Al$_{2}$PdLi (#225), manganese dopant on a lithium site, substituted fraction x = 1/8 | r²SCAN | unit cell dimension a: 6.043 Å | average of the 8 shortest interatomic distances from the doping site: 2.547 Å | per-atom volume change ΔV/V$_{0}$: -0.732 %
BaSrO2, (11-20) film, about 8 Å thick ({110} on the underlying cubic axes) | GGA-PBE | unit cell dimension a: 6.585 Å | unit-cell parameter b: 6.613 Å | ⟨d$_{NN}$⟩: 2.404 Å | distance between the outermost atomic planes: 5.881 Å
Heusler AlFe$_{2}$Cr | GGA-PBEsol | unit cell dimension a: 5.597 Å | crystal density: 7.224 g/cc | ⟨d$_{NN}$⟩: 2.424 Å | shortest interatomic contact: 2.424 Å; vs experiment: a = 5.805 Å (L2_1)
ordered Hf$_{0.2}$Zr$_{0.8}$N (#87), carbon dopant on a nitrogen site (next to 2 Hf and 4 Zr), substituted fraction x = 1/20 | GGA-PBE | unit cell dimension a: 7.261 Å | lattice constant c: 4.586 Å | average of the 6 shortest interatomic distances from the doping site: 2.277 Å | per-atom volume change ΔV/V$_{0}$: 0.407 %